DFT results

KNaPdS2 (Cmc21) / HSE06 hybrid DFT (remark: doubtful) / hole effective mass mh* harmonically averaged over directions 2.067 mₑ
LiNbOsSn (F-43m) / r²SCAN+D3(BJ)-ATM+SOC / hole effective mass mh* harmonically averaged over directions 0.645 mₑ
CsScS2 (R3m) / DFT (PBEsol) (remark: doubtful) / hole effective mass mh* harmonically averaged over directions 0.555 mₑ
In2AlNP2 (Imm2) / r2SCAN meta-GGA / hole effective mass mh* harmonically averaged over directions 0.166 mₑ
HfTeSe4 (P2/m), ultrathin sheet, 3L / rVV10 (remark: doubtful) / hole effective mass mh* harmonically averaged over directions 0.314 mₑ
GaAl4P2Sb3 (Cm) / DFT (PBEsol) / hole effective mass mh* harmonically averaged over directions 0.205 mₑ / Hill-averaged shear modulus GH 34.86 GPa / Hill-averaged Young's modulus 88.57 GPa / Poisson's ratio from the Hill-averaged bulk and shear moduli 0.270 / HV (empirical estimate) 5.264 GPa
Cs2GeI4 (I4/mmm) / DFT-LDA / hole effective mass mh* harmonically averaged over directions 0.155 mₑ
HfSnS4 (Imma) / r2SCAN meta-GGA / hole effective mass mh* harmonically averaged over directions 0.739 mₑ / E_mix (ref. SnS2 and HfS2, both Fd-3m) 56.45 meV/atom